DFT-HSE06 run on FeGa3N4 in #25, carriers: holes (remark: without spin-orbit coupling) finished: hole mass mh along the lowest-mass direction with the HSE06 hybrid functional = 1.77 m0, HSE06 hole effective mass along the heaviest direction = 3.17 m0, assured hole DOS mass mdh calculated with the HSE06 hybrid functional = 3.06 m0, valence band complexity factor Nv*K* from HSE06 = 6.5, assured valence-band Fermi surface complexity factor Nv*K* from HSE06 = 1.6, minimum vertical separation between the two highest valence bands near the VBM (HSE06) = 0.00 eV